DFT results

- monoclinic O4Si3 (space group P21/c): vdW-DF3-opt1 calculated minimum vertical band gap 0.585 eV
- Na3SeO4H (space group P-43m): HSE06 calculated minimum vertical band gap 4.207 eV
- tetragonal BaGeP2 (space group I-42d): HSE06 calculated minimum vertical band gap 1.453 eV
- monoclinic Al3AsIn4P6 (space group Cm): HISS+SOC calculated minimum vertical band gap 2.612 eV
- tetragonal CuGaHg2Se4 (space group I-4): ωB97X calculated minimum vertical band gap 4.482 eV
- monoclinic Ga2Li2Se3Te (space group C2): r²SCAN calculated minimum vertical band gap 2.495 eV
- monoclinic Ag2MgSSe3Sn (space group Cm): ωB97X calculated minimum vertical band gap 5.487 eV
- orthorhombic HfO4Sn (space group Cmmm), 7.5 GPa: sX-LDA calculated minimum vertical band gap 4.543 eV
- rhombohedral GaIn3O8Zn2 (space group R-3m): r²SCAN calculated minimum vertical band gap 2.091 eV
- rhombohedral Br6CaK2Pb (space group R3): HSE06 calculated minimum vertical band gap 4.814 eV
- tetragonal Bi4CsKMg4Rb2 (space group I4mm), lattice parameters set to CsKRb2Mg4Sb4 values: RS-DDH calculated minimum vertical band gap 1.200 eV
- triclinic Br3ClCsCu2Tl (space group P1), under biaxial strain of +2.4% in the (001) plane, other dimensions fixed: HSE06 calculated minimum vertical band gap 3.964 eV